Compound  Space group  System  Functional  Calculated band gap [eV]
orthorhombic Cr1 Ge1 O3  No. 51  moments aligned ferromagnetically  rVV10  0.0